{"compound": "Sn2GeSiO8", "space_group": "Cmm2", "method": "PBE", "formation energy [eV/atom]": -1.80}
{"compound": "BiAsPI", "space_group": "P3m1", "method": "LDA", "remark": "doubtful: it includes the strain energy of another functional's geometry", "formation energy [eV/atom]": -0.18}
{"compound": "InAlO3", "space_group": "Pm-3m", "method": "SevenNet-l3i5 (machine-learned potential)", "formation energy [eV/atom]": -1.85}
{"compound": "Zr4In2CN", "space_group": "P-3m1", "method": "r²SCAN", "remark": "doubtful: it includes the strain energy of another functional's geometry", "formation energy [eV/atom]": -1.06}
{"compound": "GeScSbS4", "space_group": "R3m", "method": "rev-vdW-DF2", "formation energy [eV/atom]": -0.93}
{"compound": "berndtite (SnS2)", "space_group": "P-3m1", "method": "PBE+D3(BJ)", "formation energy [eV/atom]": -0.53, "experimental value": "formation enthalpy = -167 kJ/mol (298 K)"}
{"compound": "ordered Hf0.75Ti0.25O2", "space_group": "P-43m", "method": "PBE", "remark": "doubtful: it includes the strain energy of another functional's geometry", "formation energy [eV/atom]": -3.42}
{"compound": "rock-salt PbS", "method": "LDA", "formation energy [eV/atom]": -0.62, "experimental value": "formation enthalpy = -100.4 kJ/mol (298 K)"}
{"compound": "PtGe4", "space_group": "P4/nbm", "method": "LAK", "remark": "doubtful: it includes the strain energy of another functional's geometry", "formation energy [eV/atom]": 0.14}
{"compound": "Y5Si3B", "space_group": "P6_3/mcm", "method": "PET-MAD-S 1.6 (machine-learned potential)", "formation energy [eV/atom]": -0.65}
{"compound": "Sr2HfSnO6", "space_group": "P4/mmm", "method": "r²SCAN+rVV10", "formation energy [eV/atom]": -3.11}
{"compound": "D023 TiAl3", "space_group": "I4/mmm", "method": "optB86b-vdW", "formation energy [eV/atom]": -0.42, "experimental value": "TiAl3 (γ, I4/mmm): formation enthalpy = -142.3 kJ/mol"}
{"compound": "antiperovskite Sr3PbO", "space_group": "Pm-3m", "method": "LDA", "formation energy [eV/atom]": -1.79}
{"compound": "SnO", "space_group": "Cmce", "method": "r²SCAN", "remark": "doubtful: it includes the strain energy of another functional's geometry", "formation energy [eV/atom]": -1.20, "experimental value": "SnO (P4/nmm): formation enthalpy = -280.7 kJ/mol (298 K)"}
{"compound": "AlB5N6", "space_group": "Amm2", "method": "PET-OMat-S (machine-learned potential)", "remark": "doubtful: it includes the strain energy of another functional's geometry", "formation energy [eV/atom]": -1.03}
{"compound": "TiSiO4", "space_group": "C2", "method": "revPBE", "remark": "doubtful: it includes the strain energy of another functional's geometry", "formation energy [eV/atom]": -2.83}
{"compound": "KMnW2O8", "space_group": "P-1", "method": "PBE+U", "formation energy [eV/atom]": -2.13}
{"compound": "Mg3SSe2", "space_group": "Imm2", "method": "PET-MAD-S 1.6 (machine-learned potential)", "formation energy [eV/atom]": -1.54}
{"compound": "MoReS3Se", "space_group": "P-6m2", "method": "PBE", "remark": "doubtful: it includes the strain energy of another functional's geometry", "formation energy [eV/atom]": -0.52}
{"compound": "Al4NPAs2", "space_group": "R3m", "method": "r²SCAN", "formation energy [eV/atom]": -0.59}
{"compound": "CdZnTe2", "space_group": "P3m1", "method": "RPBE", "formation energy [eV/atom]": -0.49}
{"compound": "MnFeCo", "space_group": "Fmm2", "method": "RPBE", "remark": "doubtful: it includes the strain energy of another functional's geometry", "formation energy [eV/atom]": 0.10}
{"compound": "Co2WReO8", "space_group": "P2", "method": "r²SCAN+rVV10", "remark": "doubtful: it includes the strain energy of another functional's geometry", "formation energy [eV/atom]": -1.78}
{"compound": "KLaHf2O6", "space_group": "P4/mmm", "method": "PBE", "remark": "doubtful: it includes the strain energy of another functional's geometry", "formation energy [eV/atom]": -3.33}